Calculated properties

the gas-phase dissociation NiCp(OH) → Ni(OH) + Cp was studied in CCSD(T)//ωB97X-D3(BJ) (remark: not checked against measurements; spin-contaminated), where its dissociation energy at 0 K equals 3.92 eV.
Within CCSD(T)//ωB97X-D3(BJ), the gas-phase dissociation PdCpH → PdCp + H (remark: not checked against measurements; a structure keeps a stray imaginary mode) is found to have a dissociation energy at 0 K of 2.58 eV.
the gas-phase dissociation PtHMe(cod) → PtH(cod) + CH3 (cod: 1,5-cyclooctadiene) was studied in PBE0-D3(BJ)//ωB97X-D3(BJ) (remark: not checked against measurements), where its dissociation energy at 0 K equals 3.03 eV.
Within CCSD(T)//ωB97X-D3(BJ), the gas-phase dissociation SnMe(OMe)2 → SnMe(OMe) + OCH3 (remark: not checked against measurements) is found to have a dissociation energy at 0 K of 1.86 eV.
the gas-phase dissociation WOCl4(OH2) → WOCl3(OH2) + Cl was studied in CCSD(T)//ωB97X-D3(BJ) (remark: not checked against measurements; some of this molecule's thresholds have a large triples correction), where its dissociation energy at 0 K equals 2.56 eV.
the gas-phase dissociation TeMe(NiPr2) → Te(NiPr2) + CH3 was studied in ωB97M-V//ωB97X-D3(BJ) (remark: not checked against measurements), where its dissociation energy at 0 K equals 2.05 eV.
the gas-phase dissociation WCl4(OiPr)2 → WCl3(OiPr)2 + Cl was studied in ωB97M-V//ωB97X-D3(BJ) (remark: not checked against measurements), where its dissociation energy at 0 K equals 2.39 eV.
gas-phase decomplexation of tetrahydrofuran from NbF5(thf) (thf: tetrahydrofuran) was studied in PBE0-D3(BJ)//ωB97X-D3(BJ) (remark: not checked against measurements), where its dissociation energy at 0 K equals 1.07 eV.
the gas-phase dissociation MnEt(CO)4 → MnEt(CO)3 + CO was studied in ωB97M-V//ωB97X-D3(BJ) (remark: not checked against measurements), where its dissociation energy at 0 K equals 1.34 eV.
Within r2SCAN-D4//ωB97X-D3(BJ), the gas-phase dissociation BCl2(iPr-amd) → BCl2 + iPr-amd (iPr-amd: N,N'-diisopropylacetamidinato) (remark: not checked against measurements) is found to have a dissociation energy at 0 K of 4.99 eV.
the gas-phase dissociation Mg(EtCp)(OH) → Mg(OH) + EtCp was studied in CCSD(T)//ωB97X-D3(BJ) (remark: not checked against measurements), where its dissociation energy at 0 K equals 3.52 eV.
the gas-phase dissociation BMe2(acac) → BMe2 + acac (acac: acetylacetonato) was studied in PBE0-D3(BJ)//ωB97X-D3(BJ) (remark: not checked against measurements), where its dissociation energy at 0 K equals 5.49 eV.